DFT results

When a free-standing (210) film of 3 cation layers cut from antipolar orthorhombic (Pbca) ZrO2 (indexed on a 10.1 × 5.3 × 5.1 Å cell, bare) is calculated with r2SCAN+rVV10 (remark: not checked against measurements; it may have no barrier to the lower form; only metastable), the excess energy over the most stable geometry identified for the same slab is 201 meV per cation.